First-principles data

crystal, space group, system, functional, remark, reduction in lattice thermal conductivity at 300 K [%], excess thermal resistivity at 300 K [m K/kW]
rhombohedral ZnInGaO4 (zinc indium gallium oxide), "R3m, no. 160", "vanadium replacing indium, ordered approximant, 1e20 defects/cc, each with charge +2, excl. free-carrier scattering, directional avg.", HSE06 (partly with r2SCAN force constants) + T-matrix and Boltzmann transport, "the same calculation in r2SCAN missed its lab check on dopants that give free carriers; the defect's scattering is probably a little low; the change in the bonds probably reaches beyond the atoms calculated; the real, disordered material conducts heat much less well; probably a little high, from the phonon mesh", 28, 15